Calculated properties

| crystal | system | method | remark | result |
|---|---|---|---|---|
| α-cristobalite SiO2(101) surface with 4.9 single silanol groups per nm² | band of the O-H stretch of weakly hydrogen-bonded OH bonded to Si (the lower in wavenumber of 2 such; 2 modes per cell) at the reacting site before the step O-HfCl3* + Me2NNH2 → O-HfCl2(NHNMe2)* + HCl (earlier: HfCl4 binds at O-H and loses Cl as HCl), 1.6 nm² cell | rev-vdW-DF2 | - | ⟨d⟩ of the stretching bonds 0.979 Å |
| OH/H-terminated Si(100)-(2×1) (one of each per dimer, all OH on the same side of the dimer row) | band of the Si-O stretch of O bonded to Mo and Si (mixed with the Mo-O stretch of O bonded to Mo and Si; one mode per cell) at the reacting site before the step O-H* + O-MoO2Cl* → (O)2MoO2* + HCl (earlier: MoO2Cl2 binds at O-H and loses Cl as HCl), 1.2 nm² cell | PBEsol | another conformer than in r2SCAN+rVV10 | ⟨d⟩ of the stretching bonds 1.697 Å |
| β-phase Si3N4 (0001) surface with areal densities of 6.0 NH2/nm² and 6.0 NH/nm² | band of the N-H stretch of weakly hydrogen-bonded NH bonded to two Si (one mode per cell) at the reacting site after the step N-H* + SiCl4 → N-SiCl3* + HCl, 1.5 nm² cell | r2SCAN+rVV10 | the product may have lower forms | ⟨d⟩ of the stretching bonds 1.016 Å; Cartesian force constant of the bonded pair projected onto the bond axis 40.0 eV/Å²; H···N hydrogen bond distance 2.46 Å |
| hydroxylated alpha-Al2O3 (0001) carrying 15.3 × 10¹⁴ bridging OH/cm² | band of the symmetric C-H stretch of CH3 bonded to Si (2 modes per cell) at the reacting site after the step O-H* + O-SiMe2(NMe2)* → (O)2SiMe2* + HNMe2 (earlier: SiMe2(NMe2)2 binds at O-H and loses NMe2 as HNMe2), 1.4 nm² cell | rev-vdW-DF2 | the product may have lower forms | ⟨d⟩ of the stretching bonds 1.103 Å |